When Rb₅Co₂O₄ (space group P1̄) is calculated with r2SCAN, the electron band mass is 29.00 m0.